Simulation summary

## CS⁺ + H + 2e⁻ channel in electron ionization of gaseous HCS
B2GP-PLYP-D3(BJ)//ωB97X-D3(BJ) results
remark: not checked against measurements; spin-contaminated
thermodynamic threshold energy at 0 K: 13.60 eV

## OH-covered Cu2O(100) (5.6 bridging OH per nm²), a model for native Cu oxide, reaction RuO4 → RuO3* + O*, 10 Pa gas pressure, 1.43 nm² cell
transition-state theory on HSE06-D3(BJ)//r²SCAN+rVV10 results
remark: r2SCAN+rVV10 missed its lab check on sticking probabilities; a lower path may exist; a spin crossing wasn't calculated; a structure isn't fully relaxed; an electron probably moves on adsorption; its electronic state is in doubt; with estimated vibrations
log10 of the first-order rate constant for reaction of the adsorbed species, in s⁻¹, at 250 °C: 5.0

## Si-terminated CoSi2(111) with one Co atom 3.8 Å below the surface replaced by P
rev-vdW-DF2 results
signed vertical distance of P above the clean slab's top atoms: -3.65 angstrom
off-centre displacement of the phosphorus atom: 0.13 angstrom
distance between P and the closest Si atom: 2.48 angstrom
Bader charge on P: -1.39 e
largest host-lattice atomic displacement u_max: 0.34 angstrom

## interstitial H in a stack of monoclinic HfO2(010) sandwiched between TiN(001) electrodes, interface 1, 1.7 Å from the electrode's surface plane, 9.4×10¹³ /cm²
HSE results
remark: one site in one model; includes another atom's leaving its site
number of electrons transferred from the defect to the electrode (Bader): -0.38
net atomic charge of H from Bader analysis: -0.64 e

## Rh (metallic rhodium) [#225], solute Ni on the (111) surface, Ni adsorbed against a close-packed step (type B, triangular microfacet), adatom spacing 8.0 Å along the step, unreconstructed vicinal (332) with 12.3 Å terraces
GGA-PBEsol results
atomic magnetic moment of nickel: 0.0 μB

## Ge dangling bond with three Ge back-bonds in the near-interface region of Ge(001) covered by GeO2, 1.5 Å deep in Ge, measured from interface 2
HSE results
remark: one site in one model; this method missed its lab check
one third of the trace of the 73Ge hyperfine tensor A, atom with the most spin, charge state 0: -154.5 MHz

## amorphous SiO2 with 4.1 OH per nm², band of the rock of CH3 bonded to Si (mixed with the antisymmetric Si-C stretch of CH3 bonded to Si; the 3rd highest in wavenumber of 3 such; one mode per cell) at the reacting site after the step O-H* + SiMe3Cl → O-SiMe2Cl* + CH4, 1.5 nm² cell
r²SCAN+rVV10 results
remark: such values missed their lab check in r2SCAN+rVV10; one small patch, and a learned potential made the glass; the product may have lower forms
harm. freq.: 702 1/cm
harmonic frequency with H replaced by D: 551 1/cm

## isolated Ru adatom on Ag(111) at an A step (square microfacet)
transition-state theory on r²SCAN+rVV10 results
remark: this method missed its lab check on barriers; the adatom is metastable, as it's lower once it enters or rearranges the surface; the prefactor is assumed, and may be tenfold off
step-edge exchange rate per path for adatom descent at 25 °C: 5.6e+09 s⁻¹
step-edge exchange rate per path for adatom descent at 100 °C: 1.6e+10 s⁻¹